Computed values

| Formula | Case | Method | Result |
|---|---|---|---|
| product-side complex on the gas-phase ligand-exchange pathway from TiF4 + SnCl4 to TiClF3 + SnCl3F | spin singlet | ωB97X-D3(BJ) | distance between the Ti and F atoms whose bond is broken in the reaction 2.17 angstrom; Mayer bond order (MBO) of the Ti–F bond cleaved during the reaction 0.27; distance between the Sn and Cl atoms whose bond is broken in the reaction 4.34 angstrom; Mayer bond order (MBO) of the Sn–Cl bond cleaved during the reaction 0.00; Ti-Cl internuclear distance for the bond formed in going from reactants to products 2.17 angstrom; Mayer bond order of the Ti–Cl bond formed in the reaction 1.17 |
| homogeneous gas reaction in which TiF4 and Ga(CH3)3 swap ligands to yield Ti(CH3)F3 and Ga(CH3)2F | - | ωB97X-D3(BJ) | R_Ti–F (reacting bond in reactant 1) 1.74 angstrom; BO_Mayer(Ti–F) of the reacting bond in reactant 1 0.98; Hirshfeld stockholder charge of the first reactant's titanium atom 0.84 e; Ga–C bond length (reacting bond, second reactant) 1.97 angstrom; Mayer bond order of the reacting Ga-C bond in the second reactant 1.03; Hirshfeld charge on Ga in the second reactant 0.52 e |